First-principles data

Formula	Symmetry	Case	Theory	Remark	Isotropic ¹⁷⁷Hf hyperfine coupling a [MHz]	Axial ¹⁷⁷Hf hyperfine coupling b (A∥ = a + 2b) [MHz]
ordered Hf0.5Zr0.5O2	Pc	Mg-for-Hf substitution paired with an O vacancy defect, polar orthorhombic phase, Hf and Zr in alternate (001) planes, charge -1, spin 1/2, on the O site with 2 Hf and 1 Zr at a mean 2.11 Å, about C1 symmetry, nucleus: Hf with 6 O at 2.01 to 2.23 Å, 3.58 Å from the atom with the most spin	r²SCAN on HSE06 geometries	the isotropic part lacks core polarization	82.2	9.10
monoclinic HfO2	P21/c	In-for-Hf substitution paired with a N-for-O substitution, charge +3, spin 1/2, on the O site with 3 Hf at a mean 2.08 Å, about C1 symmetry, nucleus: Hf with 7 O at 2.03 to 2.31 Å, 3.1 Å from the atom with the most spin	DD-PBE0 on HSE06 geometries	the isotropic part lacks core polarization	22.0	2.00
hafnon (HfSiO4)	-	Si antisite on the Hf site paired with an Y-for-Hf substitution, charge 0, spin 1/2, about Cs symmetry, nucleus: Hf with 8 O at 2.11 to 2.29 Å, 4.64 Å from the atom with the most spin	PBEsol on HSE06 geometries	a lower, rearranged state exists; the isotropic part lacks core polarization	-1.47	-0.05
AlN	-	Hf-for-Al substitution paired with a Hf-for-Al substitution, charge 0, spin 1, about Cs symmetry, nucleus: Hf with 5 N at 2.05 to 2.90 Å, part of the defect and with the most spin, mean of 2 alike	PBEsol on HSE06 geometries	hardly checked against measurements for such a metal; the ground state is unsure; the orbital term is left out, and may be large; the isotropic part lacks core polarization	57.4	13.9